{"compound": "BaAg₂IrF₈", "space_group": "P2/m, No. 10", "method": "r2SCAN meta-GGA", "shortest F–X distance (X in the first shell) [angstrom]": 1.950, "longest F bond length in the first coordination shell [angstrom]": 2.905}
{"compound": "AgBi₂F₈", "space_group": "C2/m, No. 12", "method": "r2SCAN meta-GGA", "shortest F–X distance (X in the first shell) [angstrom]": 2.198, "longest F bond length in the first coordination shell [angstrom]": 2.842}
{"compound": "CCl3F3Ge", "space_group": "C2/m", "method": "HSE06+D3", "shortest F–X distance (X in the first shell) [angstrom]": 1.341, "longest F bond length in the first coordination shell [angstrom]": 1.345}
{"compound": "BaAg₂CuF₈", "space_group": "I4̄, No. 82", "method": "r2SCAN meta-GGA", "remark": "doubtful: two programs disagree under PBEsol", "shortest F–X distance (X in the first shell) [angstrom]": 1.911, "longest F bond length in the first coordination shell [angstrom]": 1.944}